First-principles data

crystal, case, theory, remark, log10 k_ads→TS (k in s⁻¹) at 800 °C, log10 k_ads→TS (k in s⁻¹) at 1000 °C
"biaxially strained H-covered Si(001)-(2×1), ε = +3.0%", "reaction SiCl2(g) + H* → SiHCl2* (insertion in a surface bond) at a surface Si atom, 2.51 nm² cell", transition-state theory on r²SCAN+rVV10, not checked against measurements, 9.5, 9.9